Simulation summary

- Sc2InSe4Cl (C2/m): PBEsol calculated band gap 0.3 eV
- V2MoSi2 (P4/mbm): HSE06 density of states within about 0.2 eV of the Fermi energy 0.492 states/eV per atom, G_Hill 137.0 GPa, Hill Young's modulus E_H 341.7 GPa, elastic modulus C11 432.9 GPa, elastic modulus C12 172.5 GPa, elastic modulus C13 126.0 GPa
- CSi5 (#155), -0.5% (0001) biaxial strain: HSE06 out-of-plane strain normal to (0001) 0.121 %
- Cu2HgS3SeSn (#8): r2SCAN unit cell dimension a 7.999 Å, b lattice parameter 8.000 Å, unit-cell edge length c 6.810 Å, density 5.826 g cm⁻³, nearest-neighbor distance averaged over all atoms 2.370 Å, β (conventional cell) 125.6 deg